First-principles data

1. ordered Hf₀.₂₅Zr₀.₇₅S₁.₇₅Se₀.₂₅ (P3m1), neutral missing zirconium atom (site 1 of 3), 36-site supercell: HSE06+D3(BJ) calculated largest Eg near the Fermi energy 1.222 eV, calculated ε(lowest unoccupied) − ε(highest occupied) 1.222 eV
2. rhombohedral KNbO3 (R3m): AK13 calculated largest Eg near the Fermi energy 2.775 eV, calculated ε(lowest unoccupied) − ε(highest occupied) 2.775 eV
3. Zn₆S₅Se (Cm), chlorine-on-sulfur substitution (site 3 of 5), 1 out of 15: r2SCAN calculated largest Eg near the Fermi energy 1.825 eV, calculated ε(lowest unoccupied) − ε(highest occupied) 0.000 eV
4. ordered Sc₀.₆₂₅In₀.₃₇₅N (Cmmm): LC-ωPBE calculated largest Eg near the Fermi energy 6.699 eV, calculated ε(lowest unoccupied) − ε(highest occupied) 6.699 eV
5. ordered AlTeBr₀.₅I₀.₅ (Cm): TASK calculated largest Eg near the Fermi energy 3.096 eV, calculated ε(lowest unoccupied) − ε(highest occupied) 3.096 eV
6. Ag₈Te₂₃SI₈ (P1): HSE06 calculated largest Eg near the Fermi energy 1.874 eV, calculated ε(lowest unoccupied) − ε(highest occupied) 1.874 eV
7. NaLi2LaBi2 (C2/m), Ca substituting for Na, 1 in 4: HSE06 calculated largest Eg near the Fermi energy 0.272 eV, calculated ε(lowest unoccupied) − ε(highest occupied) 0.000 eV
8. Ba2ZnO3 (C2/c): DD-r²SCANH calculated largest Eg near the Fermi energy 5.527 eV, calculated ε(lowest unoccupied) − ε(highest occupied) 5.527 eV